Compound; Symmetry; Case; Method; Remark; Result
GeTe (germanium(II) telluride); R3m, no. 160; polar rhombohedral structure, shear along [-1101] on (11-20), other stresses fully relaxed; HSE06 on r2SCAN geometries; "the same calculation in r2SCAN missed its lab check; a rough estimate, from a coarse k-mesh; the structure may change to another form before the highest stress"; τ_ideal (est. at r2SCAN γ_peak) 2.98 GPa
CoSi2; Fm-3m; fluorite-type structure, in shear on (110) along [001], other stresses relaxed; DFT (r2SCAN); "this method missed its lab check; the structure may change to another form before the highest stress; in r2SCAN an instability sets in before the peak"; "τ_ideal (true shear stress, first peak) 24.4 GPa; τ_ideal/G 0.234"